First-principles data

r2SCAN+U run on perovskite ErCrO3 finished: mean electron effective mass = 1.40 m_e
r²SCAN run on Sr2Ni16Al [R3m] finished: volume = 12.9 Å³/atom
r²SCAN run on Ta3V3Sb2 [R32] finished: shear modulus = 88.1 GPa, Young's modulus = 229 GPa, Poisson ratio = 0.30, density = 11.7 g/cm³, hydrostatic bulk modulus = 190 GPa, universal anisotropy index = 0.54
r²SCAN run on ErCoSi2 [Cmcm] finished: bulk modulus = 137 GPa
r2SCAN+rVV10 shifted to the HSE06 gap run on Tl3Bi3NpSe8 [R-3m] finished: refractive index at long wavelengths = 3.49, electronic permittivity = 12.2, refractive index at 589 nm = 4.43, birefringence at long wavelengths = 0.013, birefringence at 589 nm = 0.057, onset of direct absorption at 1 per μm = 1.42 eV
r²SCAN run on Sr2NiB10 [Pbam] finished: reflectance (450 nm) = 39 %, reflectance (550 nm) = 47 %, reflectance (633 nm) = 46 %, reflectance (650 nm) = 46 %
r²SCAN run on Y2Cu2Sb [P4/mbm] finished: colour CIELAB (L*) = 77, colour CIELAB (a*) = -2, colour CIELAB (b*) = 4, colour CIELAB (C*) = 5
r²SCAN run on Y11Rh4In9 [Cmmm] finished: formation energy = -0.78 eV/atom